Calculated properties

formula & space group & system & theory & remark & mean electron effective mass [m_e] \\
\hline
anti-CdCl2-type Cs₂O & R-3m & under 6 GPa pressure & PBE & - & 0.34 \\
MgSnTa2O8 & Amm2 & - & r2SCAN & - & 1.08 \\
zirconium tungsten oxide (ZrWO₅) & C2 & C2 atomic arrangement & r²SCAN+rVV10 & doubtful & 0.48 \\
AgBiSbCl & R3m & under 1 GPa pressure & LDA & - & 0.24 \\
Mg₄GeHfO₈ & P3m1 & - & PBEsol & - & 0.42 \\
S & P3₂21 & - & PBE & doubtful & 1.67 \\
α-CaF₂ & - & - & PW91 & - & 0.55 \\
copper zinc scandium sulfide (CuZn₂ScS₄) & I-42m & - & LAK & - & 0.75 \\
scandium aluminum nitride (Sc₅Al₃N₈) & R-3m & under 4 GPa pressure & r2SCAN & - & 0.35 \\
barium iodide (BaI₂) & Pnma & - & PBEsol & - & 0.56 \\
silver tantalum oxide (AgTaO₃) & R-3c & - & vdW-DF & - & 0.45 \\
Al₃PAsSb & P3m1 & - & PBE & doubtful & 0.15 \\
FeAsS & P21/c & - & PBE & - & 2.65 \\
magnesium cadmium telluride (MgCdTe₂) & P3m1 & under 4 GPa pressure & PBEsol & - & 0.12 \\
lithium yttrium bismuth sulfide (Li₂YBiS₄) & C2/m & - & PBEsol & - & 0.38 \\
W₂Mo₂STe₇ & Pm & -2% [100] uniaxial strain & LDA & doubtful & 0.50 \\